one-shot HSE06 on r2SCAN+rVV10 orbitals and geometries predicts that a free-standing (001) film of 6 cation layers cut from monoclinic (P21/c) Hf0.5Zr0.5O2 (Hf and Zr in alternate planes, 2×1 cell, bare, doped with 1 La for Hf and 1 interstitial H per 53 Å² cell, dopants in the second cation layer at the face with the lower vacuum level before doping) (remark: not checked against measurements; includes a move of the H to the surface; the k-mesh can miss a band edge) has an ionization energy of the face with the higher pre-doping vacuum level of 8.82 eV, an I_P at the lower-vacuum-level face (pre-doping) of 8.05 eV, an electron affinity at the face with the higher vacuum level before doping of 3.25 eV, a χ, face with the lower vacuum level pre-doping of 2.47 eV and a calculated energy band gap (counting any surface states) of 5.57 eV. one-shot HSE06 on r2SCAN+rVV10 orbitals and geometries gives an unsupported 6-cation-layer HfO2 (001) slab cleaved from the antipolar Pbca phase (indexed using lattice constants 10.0 × 5.2 × 5.0 Å, uncoated, 1 V_O and 2 Hf-site Y per lateral cell of 52 Å², dopants confined to the second cation plane from the top) (remark: not checked against measurements; includes a lasting rearrangement of the host; includes a move of the O vacancy to the surface; the k-mesh can miss a band edge) an ionisation potential of the dopant-side surface of 7.31 eV, an IE (face away from the dopants) of 7.84 eV, an EA (surface nearest the dopants) of 2.38 eV, a depth of the conduction band minimum below the vacuum level of the far face of 2.91 eV and a calculated energy band gap (counting any surface states) of 4.93 eV. r2SCAN+rVV10 gives a free-standing (001) film of 6 cation layers cut from monoclinic (P21/c) Hf0.5Zr0.5O2 (Hf and Zr in alternate planes, 2×1 cell, bare, doped with 1 Ta for Hf and 1 N for O per 53 Å² cell, dopants in the outermost cation layer at the face with the lower vacuum level before doping) (remark: not checked against measurements; the k-mesh can miss a band edge) an ionization energy of the face with the higher pre-doping vacuum level of 7.75 eV, an I_P at the lower-vacuum-level face (pre-doping) of 6.89 eV, an electron affinity at the face with the higher vacuum level before doping of 4.10 eV, a χ, face with the lower vacuum level pre-doping of 3.23 eV and a calculated energy band gap (counting any surface states) of 3.65 eV. r2SCAN+rVV10 gives a free-standing (101) slab of tetragonal (P42/nmc) Hf0.5Zr0.5O2 with 6 cation layers (indexed on a 3.6 × 3.6 × 5.2 Å cell, Hf and Zr in alternate planes, bare, 2 Ga for Hf and 1 O vacancy per 45 Å² cell, dopants in the second cation layer) (remark: not checked against measurements; the doped film is only metastable; the k-mesh can miss a band edge) an ionisation potential of the dopant-side surface of 6.33 eV, an IE (face away from the dopants) of 7.14 eV, an EA (surface nearest the dopants) of 2.68 eV, a depth of the conduction band minimum below the vacuum level of the far face of 3.50 eV and a calculated energy band gap (counting any surface states) of 3.64 eV. r2SCAN+rVV10 predicts that a substrate-free (10-11) slab of 6 cation planes cut from hexagonal La2O3 (space group P-3m1) (2×1 slab with HF adsorbed on both sides, 3 per 55 Å² on each, indexed to a 3.9 × 3.9 × 6.1 Å cell) (remark: the same calculation in HSE06 missed its lab check; sensitive to the arrangement of H; the k-mesh can miss a band edge) has an ionisation energy from the bulk band edge (mean of both faces) of 6.25 eV. one-shot HSE06 on r2SCAN+rVV10 orbitals and geometries predicts that an m-ZrO2 (001) slab in vacuum (P21/c, 6 cation layers) (1 Al_Zr and 1 H_i in a bare 2×1 cell of 54 Å², dopants in the first cation layer) (remark: not checked against measurements; includes a lasting rearrangement of the host; the k-mesh can miss a band edge) has an ionisation potential of the dopant-side surface of 7.79 eV, an IE (face away from the dopants) of 8.41 eV, an EA (surface nearest the dopants) of 2.72 eV, a depth of the conduction band minimum below the vacuum level of the far face of 3.34 eV and a calculated energy band gap (counting any surface states) of 5.07 eV. HSE06 on r2SCAN+rVV10 geometries gives a free-standing (110) slab of tetragonal (P42/nmc) Hf0.5Zr0.5O2 with 6 cation layers (3.6 × 3.6 × 5.2 Å cell setting, Hf/Zr ordered in alternate layers, 2 excess O bound as peroxide per 26 Å² of each surface) (remark: not checked against measurements; it may have no barrier to the lower form; only metastable; the k-mesh can miss a band edge) an ionization energy averaged over both surfaces of 8.00 eV and a mean of the top- and bottom-surface EAs of 3.31 eV. r2SCAN+rVV10 gives an isolated slab with 2 metal-atom layers built from bulk ferroelectric Pca21 ZrO2 in the (010) orientation (bulk P ∥ c, clean slab) (remark: the same calculation in HSE06 missed its lab check; it may have no barrier to the lower form; only metastable; the k-mesh can miss a band edge) an ionisation energy from the bulk band edge (mean of both faces) of 7.17 eV. r2SCAN+rVV10 predicts that a free-standing (001) film of 6 cation layers cut from tetragonal (P42/nmc) HfO2 (indexed on a 3.6 × 3.6 × 5.2 Å cell, with 4 H2O taken up on each face per 25 Å² cell) (remark: not checked against measurements; it may have no barrier to the lower form; some molecules are loosely bound and turn easily; sensitive to the arrangement of H; only metastable; the k-mesh can miss a band edge) has an ionization energy averaged over both surfaces of 7.42 eV and a mean of the top- and bottom-surface EAs of 2.38 eV. one-shot HSE06 on r2SCAN+rVV10 orbitals and geometries predicts that a free-standing (111) film of 6 cation layers cut from polar orthorhombic (Pca21) HfO2 (polar axis c, with 1 × (OH⁻ added on the positive face and H⁺ added on the negative face), doped with 1 La for Hf and 1 interstitial H per 45 Å² cell, dopants in the middle layers) (remark: not checked against measurements; sensitive to the arrangement of H; the k-mesh can miss a band edge) has an ionisation potential at the positive polar surface of 7.28 eV, an ionization energy of the negative polar surface of 6.93 eV, an electron affinity χ of the positively poled surface of 1.58 eV, an electron affinity E_vac − E_C on the side with negative bound polarization charge of 1.22 eV and a calculated energy band gap (counting any surface states) of 5.70 eV. r2SCAN+rVV10 gives a free-standing (111) film of 6 cation layers cut from polar orthorhombic (Pca21) HfO2 (polar axis c, 1×2 cell, with 2 × (OH⁻ added on the positive face and H⁺ added on the negative face), doped with 1 Si for Hf per 90 Å² cell, dopants in the outermost cation layer at the polarization's negative face) (remark: not checked against measurements; sensitive to the arrangement of H; the k-mesh can miss a band edge) an ionisation potential at the positive polar surface of 6.43 eV, an ionization energy of the negative polar surface of 6.36 eV, an electron affinity χ of the positively poled surface of 1.95 eV, an electron affinity E_vac − E_C on the side with negative bound polarization charge of 1.88 eV and a calculated energy band gap (counting any surface states) of 4.47 eV. one-shot HSE06 on r2SCAN+rVV10 orbitals and geometries predicts that a free-standing (101) film of 6 cation layers cut from tetragonal (P42/nmc) ZrO2 (indexed on a 3.6 × 3.6 × 5.2 Å cell, bare, doped with 1 Nb for Zr and 1 N for O per 45 Å² cell, dopants in the outermost cation layer) (remark: not checked against measurements; the k-mesh can miss a band edge) has an ionisation potential of the dopant-side surface of 7.46 eV, an IE (face away from the dopants) of 7.57 eV, an EA (surface nearest the dopants) of 2.34 eV, a depth of the conduction band minimum below the vacuum level of the far face of 2.45 eV and a calculated energy band gap (counting any surface states) of 5.12 eV.